{"compound": "polar o-phase (Pca21) HfO2 (101) film with 4 layers of metal ions and vacuum on both sides", "system": "polar axis c, with 1 × (OH⁻ added on the positive face and H⁺ added on the negative face) per 36 Å² cell", "method": "r2SCAN+rVV10", "remark": "not checked against measurements", "mean bond length of O bound to 2 cations (at the polarization's negative face) [Å]": 1.98, "mean Bader charge of O bound to 2 cations (at the polarization's negative face) [e]": -1.25, "mean bond length of O bound to 3 cations (at the polarization's negative face) [Å]": 2.12, "mean Bader charge of O bound to 3 cations (at the polarization's negative face) [e]": -1.31, "mean bond length of OH bound to 2 cations (at the polarization's negative face) [Å]": 2.21, "mean Bader charge of OH bound to 2 cations (at the polarization's negative face) [e]": -0.69}
{"compound": "polar o-phase (Pca21) Hf0.5Zr0.5O2 (100) film with 6 layers of metal ions and vacuum on both sides", "system": "polar axis c, Hf and Zr in alternate planes, with 3 H2O taken up on each face per 26 Å² cell", "method": "r2SCAN+rVV10", "remark": "not checked against measurements", "mean bond length of O bound to 2 cations (at the polarization's positive face) [Å]": 2.03, "mean Bader charge of O bound to 2 cations (at the polarization's positive face) [e]": -1.28, "mean bond length of O bound to 3 cations (at the polarization's positive face) [Å]": 2.14, "mean Bader charge of O bound to 3 cations (at the polarization's positive face) [e]": -1.35, "mean bond length of OH bound to 2 cations (at the polarization's positive face) [Å]": 2.15, "mean Bader charge of OH bound to 2 cations (at the polarization's positive face) [e]": -0.69}
{"compound": "unsupported (110) nanosheet comprising 8 cationic layers of m-ZrO2 (P21/c)", "system": "in-plane lattice relaxed, with areas as cut, bare", "method": "r2SCAN+rVV10", "remark": "not checked against measurements", "mean bond length of O bound to 2 cations (at the surface) [Å]": 1.99, "mean Bader charge of O bound to 2 cations (at the surface) [e]": -1.25, "mean bond length of O bound to 3 cations (at the surface) [Å]": 2.12, "mean Bader charge of O bound to 3 cations (at the surface) [e]": -1.32}